HSE06 hybrid DFT predicts that Ru_Ge in pyrochlore In2Ge2O7 (substitution level 1/8) (remark: doubtful: it includes the strain energy of another functional's geometry) has a substitution energy E_sub of 2.15 eV.